{"formula": "ordered GaSe₀.₅S₀.₅", "sg": "R3m, no. 160", "case": "two-dimensional crystal, 3 layers", "xc": "MACE-MPA-0+D3(BJ) (machine-learned potential)", "cleaving energy [J m-2]": 0.33}
{"formula": "MoReS₃Se", "sg": "Pm, no. 6", "case": "two-dimensional crystal, 2 layers", "xc": "rVV10", "density of electronic states g(E) within roughly 0.2 eV on either side of the Fermi level [states/eV per atom]": 0.540}
{"formula": "orthorhombic Co₂C", "case": "nitrogen on the carbon site (NC), under +3.6% of biaxial strain in the (001) plane, 12.5% N", "xc": "GGA-PBE", "remark": "doubtful", "density of electronic states g(E) within roughly 0.4 eV on either side of the Fermi level [states/eV per atom]": 1.023, "spin polarisation near the Fermi level [%]": -11.45}
{"formula": "Si₄CGe₃ (010)", "sg": "Cm, no. 8", "case": "9.2 Å film", "xc": "r2SCAN+D3(BJ)-ATM", "work function Φ [eV]": 4.84}